DFT results

Compound	Case	Theory	Shortest Al–O bond length (central atom to ligand) [Å]	Largest Al–O separation between centre and ligand [Å]	O-Al-O bond angle [deg]
gaseous Al(OiPr)2	name: diisopropoxoaluminium	ωB97X-D3(BJ)	1.693	1.699	119